Calculated properties

β-Si₃N₄(0001) with 6.0 OH/nm² and 6.0 NH/nm², reaction O-H* + Hf(NO3)4 → O-Hf(NO3)3* + HNO3, A = 1.50 nm², P = 10 Pa by transition-state theory on r2SCAN+rVV10 (remark: this method missed its lab check on sticking probabilities; includes a surface proton's move; the slab has a lower form) → kB T² d ln k/dT for the reaction from the adsorbed state at 250 °C 0.98 eV, log10 A (s⁻¹), reaction from the adsorbed state, 250 °C 12.1, log10 of the surface reaction rate constant relative to the adsorbed state, k in s⁻¹, T = 250 °C 2.7
polar orthorhombic (Pca21) Hf0.5Zr0.5O2, clamped to the polar phase's (111) plane at +2% biaxial strain, in its own lowest orientation, one quasi-random Hf16Zr16O64 cell by r2SCAN+rVV10 → unit-cell volume per cation site 34.28 Å3, mean biaxial stress (tension positive) 6.8 GPa
bare CoSi2(111), ending in a Si-Co-Si trilayer, etch step HBr(g) → Br (on 1 Co and 1 Si) + H (on 1 Co and 1 Si) (HBr breaking its H-Br bond), 1.10 nm² cell by r2SCAN+rVV10 (remark: not checked against measurements) → ΔE‡ relative to the adsorbed state 0.09 eV, transition-state energy relative to the separated reactants -0.15 eV, energy barrier for the back reaction 1.81 eV
wz-AlN:Sr,Ge with 12.5% Sr and 12.5% Ge as percentages of all cation sites, 0 GPa, Al₃₆Sr₆Ge₆N₄₈ quasirandom supercell, single configuration, one polar domain by r2SCAN+rVV10 (remark: not checked against measurements) → C11 302 GPa, C12 128 GPa, C13 99 GPa, C33 311 GPa, C44 87 GPa
bare anatase TiO2(101), F atom (in F5Mo; bonded to Mo, and to Ti of the surface; one of 2 alike) of reacted MoF6 (split into F5Mo (on O and Ti) and F (on Ti)), coverage 0.86 per nm² by PBEsol ΔSCF on r2SCAN+rVV10 geometries (remark: its lab check passed, but had no case like this; other products may be lower) → F 1s XPS peak position on a binding-energy scale zeroed at the adsorbate-free surface's vacuum level and calibrated with one measured line 690.75 eV
a-SiO₂ (4.1 OH/nm²), C atom (in C2H4; bonded to 2 H and C, and to Si of the surface) of reacted C2H4 (inserted into a surface Si-O bond), at a coverage of 0.69/nm² by r2SCAN ΔSCF on r2SCAN+rVV10 geometries (remark: not checked against measurements; one small patch, and a learned potential made the glass; the surface is metastable, as it has a lower form; other products may be lower) → chemical shift ΔEb of the carbon 1s binding energy relative to carbon bonded to 2 hydrogen atoms and to carbon in C₂H₄ vapour -0.43 eV, initial-state C 1s CLS vs. C with 2 H and one C as nearest neighbors in C₂H₄ vapor 0.68 eV, C 1s final-state shift vs. C with 2 H and one C as nearest neighbors in C₂H₄ vapor -1.11 eV
the aqueous cleavage of the Si-N bond of Si(NH2)3-NHSiH3 (a cluster model of silicon nitride) by water (helped by H3PO4), 3 further explicit waters, etchant at 1 mol/L, associative path by ωB97M-V/SMD//B3LYP-D4 (remark: this method missed its lab check; in ωB97M-V/SMD it lies below a neighboring minimum, so is no barrier from that side) → Gibbs free energy of the second transition state (H transfer) relative to the separated reactants at 25 °C -0.6 kJ mol⁻¹, relative free energy of TS3 (3 H transfers, 25 °C, isolated reactants = 0) -4.0 kJ mol⁻¹, ΔG_TS4 relative to the sum of the isolated reactants (H transfer, T = 25 °C) -41.9 kJ mol⁻¹
amorphous phase of In-Ga-Zn-O with 4:1:1 cation stoichiometry, In atom (with a share of the trapped electrons; neighbours O at 2.18, 2.21, 2.27 and 2.55 Å; nearest metal In at 2.73 Å; 3.71 Å from the defect) at an O vacancy holding one H (charge -1; as H on metal; the missing O was bonded to 3 In and 1 Zn; nearest metals Zn at 1.6 Å, In at 2.1 Å, In at 2.2 Å, In at 3.6 Å and In at 3.7 Å) by HSE06 on r2SCAN geometries (remark: such values missed their lab check, which had only other elements; a learned potential made the glass; it may ionize in a larger cell; metals trap two of the electrons, and in HSE06 such forms are almost never as stable as charge +1; includes a lasting rearrangement of the glass) → ¹¹⁵In nuclear quadrupole coupling constant (C_Q) -361 MHz, quadrupolar asymmetry 0.80